Simulation summary

Within DFT (r2SCAN), a Ge-for-Bi substitution (site 2 of 2) in Ga4Bi3Sb (I4mm, no. 107) (site fraction 1/12) (remark: doubtful: it includes the strain energy of another functional's geometry) is found to have an energy of substitution of 0.53 eV.
Within rev-vdW-DF2, a Sc-for-Mo substitution in BaMoO3 (Cmmm, no. 65) ((110) biaxial strain ε_∥ = +2% (ordered-cell indexing), 25% Sc) (remark: doubtful) is found to have an average DOS within approximately ±0.4 eV of the Fermi level of 0.291 states/eV per atom.
A neutral Nb vacancy in NbMoSSe3 (P3m1) (24-atom cell) was studied in rev-vdW-DF2, where its average outward breathing displacement of the defect's nearest neighbours equals 0.008 angstrom and its displacement d_max of the most displaced host atom equals 0.065 angstrom.
The (001) surface of CuSe2 (Pa-3) (9.1 Å film) was studied in MACE-MPA-0 (machine-learned potential), where its surface energy equals 0.15 J/m².
the MnCo2Ni(1 1 0) surface (Pmm2, no. 25) (4.1 Å slab) was studied in MEAM (force field), where its surface energy equals 1.63 J/m².
Ti2V2Si3Ge (Fmm2) was studied in TPSS (remark: doubtful: it includes the strain energy of another functional's geometry), where its formation energy referenced to the Pmm2 phases of TiVGe2 and TiVSi2 equals 8.892 meV/atom.
Ba2SnPbZr4O12 (Amm2, no. 38) was studied in DFT (PBEsol) (remark: doubtful), where its orientationally averaged effective hole mass (harmonic average) equals 1.140 m₀.
Within DFT (PBEsol), the SnSi2CGe2(1 0 0) surface (Imm2, no. 44) (7.5 Å slab) (remark: doubtful: it includes the strain energy of another functional's geometry) is found to have a surface energy of 1.21 J/m².